Tl2Ta4O11 (space group C2/c) | r²SCAN | ρ 10.06 g cm⁻³ | energy relative to the most stable decomposition products 7 meV/atom | E_coh 6.69 eV per atom
Rb2NaCaBiSe (space group P4/nmm) | r2SCAN+rVV10 | ρ 3.97 g cm⁻³ | energy relative to the most stable decomposition products 44 meV/atom | E_coh 2.78 eV per atom